DFT results

| Crystal | Symmetry | Case | Functional | Result |
|---|---|---|---|---|
| ScHf6N | C2/c | dilute Ni solute | r2SCAN meta-GGA | Ni solution enthalpy 0.86 eV; ΔH_sol(Ni) at saturation 1.91 eV; change in crystal volume on incorporating a single nickel impurity -10.2 Å^3 |
| Zr2TaC2 | C2/c | dilute Ni solute | r2SCAN meta-GGA | Ni solution enthalpy 1.88 eV; ΔH_sol(Ni) at saturation 2.57 eV; change in crystal volume on incorporating a single nickel impurity 8.4 Å^3 |
| ε-Ag3Sn | Pmmn, no. 59 | dilute solid solution of nickel | r2SCAN meta-GGA | Ni solution enthalpy 0.46 eV; ΔH_sol(Ni) at saturation 0.88 eV; change in crystal volume on incorporating a single nickel impurity -8.1 Å^3; solute–vacancy binding energy of nickel 0.21 eV |
| cubic W7Mo | Im-3m, no. 229 | dilute solid solution of nickel | DFT (PBEsol) | Ni solution enthalpy 1.02 eV; ΔH_sol(Ni) at saturation 1.21 eV; change in crystal volume on incorporating a single nickel impurity -3.8 Å^3 |
| orthorhombic Hf3Co | Cmcm, no. 63 | dilute solid solution of nickel | r2SCAN meta-GGA | Ni solution enthalpy -1.06 eV; ΔH_sol(Ni) at saturation -0.06 eV; change in crystal volume on incorporating a single nickel impurity -0.2 Å^3 |
| monoclinic Hf2CoSi2 | C2/m, no. 12 | dilute solid solution of nickel | r2SCAN meta-GGA | Ni solution enthalpy -0.96 eV; ΔH_sol(Ni) at saturation 0.10 eV; change in crystal volume on incorporating a single nickel impurity 0.1 Å^3 |